beta-Ca2SiO4 in P21/c, Ca and Si on each other's sites, charge: 0 by r2SCAN (remark: ends as another defect, in which an exchanged atom lies far from the site that it was given) => energy cost of swapping two nearby atoms 5.80 eV
marcasite-type FeSe2 in Pnnm, F replacing Se by r2SCAN with HSE06 band edges => number of unpaired electrons in the +1 charge state 0.00, number of unpaired electrons in the 0 charge state 1, number of unpaired electrons in the -1 charge state 0.00, number of unpaired electrons in the -2 charge state 1
(011) orthorhombic HfZr2FeCu2Al3 surface in Amm2, Zr termination above Cu by r2SCAN => work function 3.47 eV
pyrite-type MgSe2, As replacing Se, at the allowed chemical potentials that minimize its formation energy by r2SCAN with HSE06 band edges => formation energy for EF in the middle of the band gap 1.69 eV
Sr3B2S6 in C2/c, (10-1) surface, ending in S over Sr, from the bulk band edges by HSE06 => electron affinity 2.01 eV
Cd5ZnO6 in C2/m, neutral Cd vacancy, site 2a at 0 0 0, Cd-rich by r2SCAN => formation energy of the unrelaxed defect 5.30 eV, variation of the total magnetic moment 0.0 Bohr magnetons
Ba3Ta5O15 in P4/mbm, (110) surface, ending in half a plane of O over half a plane of Ba, O, half a plane of O and Ta2O2 by r2SCAN => work function 1.79 eV
(011) triclinic K2U3O8(IO3)4 surface in P-1, K termination above O, from the bulk band edges by r2SCAN => ionization energy 5.53 eV